Calculated properties

crystal	symmetry	theory	reflection dip wavelength λ_dip [nm]	reflectance at the local minimum of the reflection spectrum [%]
La5Se6	C2/m	r2SCAN+rVV10	700	8
Sr3ScNb2O9	P-3m1, trigonal	r2SCAN	650	4